[r²SCAN+rVV10] Pnma Ni2Ge(100) on P21/m ZrSe3(001) (remark: this method failed a lab check: work of separation): work of interfacial separation = 1.18 J/m2